The (110) surface of BeZnSe2 (I-42d) (9.7 Å film) was studied in SCAN, where its computed min. direct gap equals 3.045 eV.